Computed values

At the r2SCAN meta-GGA level, SnIn2ZnPt2 (space group P-4m2) shows a net spin moment of 0.0 μB per atom.
At the DFT (PBEsol) level, ZnBaNa2 (space group P4mm) shows a net spin moment of 0.0 μB per atom.
According to r2SCAN meta-GGA, ScCsO2 (space group R3m) has a net spin moment of 0.0 μB per atom.
According to r2SCAN meta-GGA, SnHgTl2S4 (space group I-42m) has a net spin moment of 0.0 μB per atom.
At the r2SCAN meta-GGA level, ZnRe (space group P-6m2) shows a net spin moment of 0.0 μB per atom.
At the HSE06 hybrid DFT level, Li10N3Br (space group P-6m2) shows a net spin moment of 0.0 μB per atom.
At the r2SCAN meta-GGA level, SnIr4Si2 (space group I4/mcm) shows a net spin moment of 0.0 μB per atom.
At the r2SCAN meta-GGA level, rubidium hexafluorobismuthate (space group P4_2/m) shows a net spin moment of 0.0 μB per atom.
According to HSE06 hybrid DFT, Nb2Pd3Se8 (space group Pbam) has a net spin moment of 0.0 μB per atom.
According to r2SCAN meta-GGA, PdLaCa (space group Pnma) has a net spin moment of 0.0 μB per atom.
According to r2SCAN meta-GGA, BiCa (space group P4/mmm) has a net spin moment of 0.0 μB per atom.
At the r2SCAN+rVV10 level, BiSeI (space group P21/m) shows a net spin moment of 0.0 μB per atom.
At the HSE06 hybrid DFT level, Li3Zn3PTe3 (space group Cmc21) shows a net spin moment of 0.0 μB per atom.
According to DFT (PBE), GaSc2C MAX phase has a net spin moment of 0.0 μB per atom.
According to r2SCAN meta-GGA, AlZnTi3 (space group Cmmm) has a net spin moment of 0.0 μB per atom.
At the r2SCAN+rVV10 level, MoTeO5 (space group C2) shows a net spin moment of 0.0 μB per atom.
According to r2SCAN+rVV10, ThCu6Sr5O12 (space group C2/m) has a net spin moment of 0.0 μB per atom.
According to r2SCAN meta-GGA, Ti3MgN4 (space group R-3m) has a net spin moment of 0.0 μB per atom.
At the r2SCAN meta-GGA level, L12 Pb3Na shows a net spin moment of 0.0 μB per atom.
At the DFT (PBEsol) level, ZrGeAs (space group P4/nmm) shows a net spin moment of 0.0 μB per atom.
At the r2SCAN+rVV10 level, MgTl2Cl4 (space group I4/mmm) shows a net spin moment of 0.0 μB per atom.
According to r2SCAN meta-GGA, aluminum orthovanadate (space group C222_1) has a net spin moment of 0.0 μB per atom.
According to vdW-DF3-opt2, HgBi2I2 (space group R-3m) has a net spin moment of 0.0 μB per atom.
At the HSE06+D3 level, Ba6Sb3Te2F11 (space group P3m1) shows a net spin moment of 0.0 μB per atom.
According to r2SCAN+rVV10, Nb3BaO6 (space group P-62m) has a net spin moment of 0.0 μB per atom.
At the optB86b-vdW level, germanium(II) chloride (space group P4_12_12) shows a net spin moment of 0.0 μB per atom.
According to r2SCAN meta-GGA, indium(III) fluoride (space group R-3c) has a net spin moment of 0.0 μB per atom.
According to r2SCAN+D4, AgBr2 (space group C2/m) has a net spin moment of 0.0 μB per atom.
According to r2SCAN meta-GGA, CdPdLi2 (space group Fm-3m) has a net spin moment of 0.0 μB per atom.
According to r2SCAN+rVV10, Ge5Te2 (space group P-4m2) has a net spin moment of 0.0 μB per atom.
At the r2SCAN meta-GGA level, MgCa5Se (space group R3m) shows a net spin moment of 0.1 μB per atom.
At the r2SCAN+rVV10 level, CaBiO2Br (space group C2/m) shows a net spin moment of 0.0 μB per atom.